Compound	Symmetry	Functional	EPC constant λ calculated with SOC
Nb2Te2S	P21/m	linear response in PBEsol, with spin-orbit coupling	0.45
Hf3Te2	I4/mmm	linear response in PBEsol, with spin-orbit coupling	0.39
Ta2Ru3Pd3	Pmmm	linear response in PBEsol, with spin-orbit coupling	0.30
Ir₃WTi₄	No. 229	linear response in PBEsol, with spin-orbit coupling	0.71